formula; symmetry; functional; enthalpy of formation [eV per atom]; experiment
C14 Laves phase BaMg₂; -; PBE; -0.09; formation enthalpy = -0.022 eV/atom (Laves phase)
CrTcF₈; C2/c; r2SCAN; -2.49; -
Sr₂AlOsO₆; C2; r²SCAN+rVV10; -2.67; -
BaPt₃ZnSi₄; Cmcm; r²SCAN+rVV10; -0.68; -
MgCo₂Ni₂Ga₃; P4/nmm; r2SCAN; -0.24; -
MgVMoO₄; C222₁; r²SCAN+U; -2.47; -
2H-LiTaS2; P63/mmc; BEEF-vdW; -1.28; -
YPtAl₂; Cmcm; r2SCAN; -1.08; -
lithium aluminum disulfide; Pna2₁; r2SCAN; -1.48; -
MnAsS; Pmn21; PBE; -0.40; -
Ca2CoFeO6; P21/c; r²SCAN+U; -2.06; -
YMn₃B₂; P6/mmm; PBE; -0.30; -
Na₃Sc₂F₉; R32; r2SCAN; -3.63; -
zirconium tribromide; C2/m; optB86b-vdW; -1.38; ZrBr3 (phase not stated): formation enthalpy = -631.8 kJ/mol
KMnH3; Cmcm; r2SCAN; -0.15; -
LuMgPt₂; Fm3̄m; r2SCAN; -1.11; -
TiFe₅Si₂; I4₁/amd; PBE; -0.48; -
CuMnCl₄; I4̄; r2SCAN; -1.12; -
PbCoF₆; R3̄; PBEsol; -1.93; -
heterosite iron phosphate; -; r²SCAN+U; -2.19; formation enthalpy = -299.6 kcal/mol (heterosite)
KSnSb; P6₃mc; PBE; -0.33; -
Ba2CrWO6; I4/mmm; r²SCAN+U+rVV10; -2.76; -
actinium oxychloride; P4/nmm; r²SCAN+rVV10; -3.59; -
CsTl₂F₃; I4/mmm; r²SCAN+rVV10; -2.18; -
LaLuSe₃; Cmcm; r²SCANh; -2.30; -
Mn2O2(SeO4); C2; r²SCAN+U+rVV10; -1.42; -
magnesium oxide; I4₁md; r²SCAN+U; -2.63; MgO (Fm-3m): formation enthalpy = -602 kJ/mol, or -3.12 eV/atom (298 K)
SrPdGe₃; I4mm; r2SCAN; -0.56; -
Li3LuO3; R-3; HSEsol; -2.56; -
Eu₃Hg₂; P4/mbm; r2SCAN; -0.49; -
high-temperature tetragonal lanthanum cuprate; -; r²SCAN+rVV10; -2.92; -
Eu2BN2Br; Pnnm; r2SCAN; -1.53; -